| formula | space group | system | experimental value | theory | remark | result |
|---|---|---|---|---|---|---|
| 3R-TaS2 | #160 | under an applied pressure of 0.5 GPa | - | r2SCAN+rVV10 | - | DOS within ~0.2 eV of EF 0.742 states/eV per atom; average band velocity magnitude at EF 2.714 10⁵ m/s |
| NbSi4C5 | #156 | - | - | GFN1-xTB (tight binding) | - | DOS within ~0.2 eV of EF 0.478 states/eV per atom |
| YLuB4C4 | P4/m | - | - | DFT-r2SCAN | - | DOS within ~0.2 eV of EF 0.165 states/eV per atom |
| LuPrSn6 | #123 | ε_biax = +1.6% in the (001) plane, all other strains zero | - | DFT-PBE | - | DOS within ~0.2 eV of EF 0.955 states/eV per atom; spin polarization near the Fermi level 44.26 %; largest on-site spin moment 2.121 Bohr magnetons; E_strain 4.141 meV/atom; mean in-plane stress (negative in compression) 1.697 GPa |
| Fe3AlH | #221 | - | - | DFT (LDA) | - | DOS within ~0.2 eV of EF 0.978 states/eV per atom; spin polarization near the Fermi level -58.69 %; largest on-site spin moment 1.985 Bohr magnetons |
| GeBiSbTe4 | R3m | +0.8% uniaxial strain along [1-100] | - | DFT (LDA) | doubtful | DOS within ~0.2 eV of EF 0.236 states/eV per atom |
| VNb2CN2 | P3m1 | - | - | SCAN | - | DOS within ~0.2 eV of EF 0.463 states/eV per atom |
| CsCl-type CoAl | - | - | Young's modulus = 294 GPa (B2) | DFT-PBE | - | DOS within ~0.2 eV of EF 0.425 states/eV per atom; average band velocity magnitude at EF 2.817 10⁵ m/s; Hill shear modulus 109.6 GPa; isotropic Young's modulus in the Voigt–Reuss–Hill (VRH) scheme 273.3 GPa; single-crystal elastic constant C11 279.9 GPa; single-crystal elastic constant C12 129.7 GPa |
| TaCrN2 | #123 | ε_biax = +4.5% in the (001) plane | - | optB86b-vdW | - | DOS within ~0.2 eV of EF 0.451 states/eV per atom; average band velocity magnitude at EF 6.156 10⁵ m/s; spin polarization near the Fermi level 10.76 %; largest on-site spin moment 2.767 Bohr magnetons; E_strain 67.77 meV/atom; mean in-plane stress (negative in compression) 21.44 GPa |
| Ge2SiC | #8 | - | - | DFT-r2SCAN | doubtful: the k-mesh, or the interpolation on it, may be too coarse | DOS within ~0.2 eV of EF 0.335 states/eV per atom |
| B2 RuAl | Pm-3m | - | - | LAK | - | DOS within ~0.2 eV of EF 0.790 states/eV per atom; average band velocity magnitude at EF 5.645 10⁵ m/s |
| HfPtGe | #189 | under an applied pressure of 2 GPa | - | AM05 | - | DOS within ~0.2 eV of EF 0.338 states/eV per atom |
| WTaS3Se | #156 | - | - | PBE+D3(BJ) | - | DOS within ~0.2 eV of EF 0.428 states/eV per atom |
| IrCuAl2 | #123 | ε_biax = -2% in the (100) plane | - | DFT (LDA) | - | DOS within ~0.2 eV of EF 0.316 states/eV per atom |
| CoNi3Ge2Si2 | Pm | - | - | optB88-vdW | - | DOS within ~0.2 eV of EF 0.279 states/eV per atom |
| δ′-Ti2N | #141 | under an applied pressure of 5 GPa | - | DFT-PBE | - | DOS within ~0.2 eV of EF 0.424 states/eV per atom |
| V2CSi | #166 | - | - | revPBE | - | DOS within ~0.2 eV of EF 1.034 states/eV per atom; average band velocity magnitude at EF 2.757 10⁵ m/s |
| FeVSe2Te2 | - | 2D sheet, same cell size and shape as FeVS2Te2 | - | MS2 | doubtful | DOS within ~0.2 eV of EF 0.249 states/eV per atom |
| MoReS3Te | #156 | - | - | LAK | - | DOS within ~0.2 eV of EF 0.255 states/eV per atom; spin polarization near the Fermi level 78.99 %; largest on-site spin moment 1.050 Bohr magnetons |
| ZrW2MoN4 | P2/m | - | - | DFT-PBEsol | doubtful: the k-mesh, or the interpolation on it, may be too coarse | DOS within ~0.2 eV of EF 0.412 states/eV per atom |
| NiSbTe4 | #10 | ε_biax = +1.6% in the (010) plane, all other strains zero | - | DFT-PBEsol | - | DOS within ~0.2 eV of EF 0.600 states/eV per atom |
| SnPtTe4 | #10 | - | - | rev-vdW-DF2 | - | DOS within ~0.2 eV of EF 0.383 states/eV per atom |
| Cu3PSb | #187 | - | - | PBE+D3 | - | DOS within ~0.2 eV of EF 0.689 states/eV per atom |
| W2Nb3 | Fmmm | +1% biaxial strain in the (001) plane | - | DFT-PBEsol | - | DOS within ~0.2 eV of EF 0.769 states/eV per atom; E_strain 2.977 meV/atom; mean in-plane stress (negative in compression) 2.867 GPa |
| HfNi2Si2 | #139 | under an applied pressure of 3 GPa | - | LDA (VWN) | - | DOS within ~0.2 eV of EF 0.525 states/eV per atom |
| ScTaIn2As2 | #22 | - | - | PBEsol+SOC | - | DOS within ~0.2 eV of EF 0.473 states/eV per atom |
| In2ScAlO6 | #123 | - | - | DFT-PBEsol | - | DOS within ~0.2 eV of EF 0.338 states/eV per atom; Hill shear modulus 56.51 GPa; isotropic Young's modulus in the Voigt–Reuss–Hill (VRH) scheme 152.2 GPa; single-crystal elastic constant C11 245.5 GPa; single-crystal elastic constant C12 150.4 GPa; single-crystal elastic constant C13 108.8 GPa |
| BaTaO3 | #221 | ε_biax = -2% in the (111) plane | - | DFT-r2SCAN | - | DOS within ~0.2 eV of EF 0.226 states/eV per atom; E_strain 11.44 meV/atom; mean in-plane stress (negative in compression) -6.529 GPa |
| TaNbWC3 | #156 | ε_biax = -1.5% in the (0001) plane | - | optB86b-vdW | - | DOS within ~0.2 eV of EF 0.399 states/eV per atom |
| HfTiSi4 | #38 | ε_biax = -3.6% in the (010) plane | - | DFT (LDA) | - | DOS within ~0.2 eV of EF 0.273 states/eV per atom |
| AuCu3-type MgPd3 | - | - | - | DFT-PBEsol | - | DOS within ~0.2 eV of EF 0.994 states/eV per atom; average band velocity magnitude at EF 3.575 10⁵ m/s; Hill shear modulus 48.06 GPa; isotropic Young's modulus in the Voigt–Reuss–Hill (VRH) scheme 130.4 GPa; single-crystal elastic constant C11 184.4 GPa; single-crystal elastic constant C12 135.7 GPa |
| HgGaTe2 | P-6m2 | on the lattice of InGaTe2 | - | PBE+D3 | - | DOS within ~0.2 eV of EF 0.470 states/eV per atom |